Crystal	Space group	Case	Method	Result
HgZn2SbI3	Pmm2	carriers: both	DFT-HSE06	minimum same-k energy spacing from the lowest conduction band to the next near the conduction band minimum in HSE06 1.07 eV; minimum direct CB1–CB2 splitting near the CBM (HSE06, up to 5 eV) 1.07 eV; HSE06 hole effective mass along the lightest direction 0.15 m_e; density of states effective mass of holes calculated with the HSE06 hybrid functional 1.44 m_e; assured HSE06 hole DOS effective mass 1.44 m_e; p-type Fermi surface complexity factor calculated with the HSE06 hybrid functional 6.8
CaPbSe2	I41/amd	carriers: both	DFT-HSE06	minimum same-k energy spacing from the lowest conduction band to the next near the conduction band minimum in HSE06 0.00 eV; minimum direct CB1–CB2 splitting near the CBM (HSE06, up to 5 eV) 0.00 eV; HSE06 hole effective mass along the lightest direction 0.15 m_e; largest principal hole effective mass (HSE06) 5.73 m_e; density of states effective mass of holes calculated with the HSE06 hybrid functional 1.29 m_e; assured HSE06 hole DOS effective mass 1.29 m_e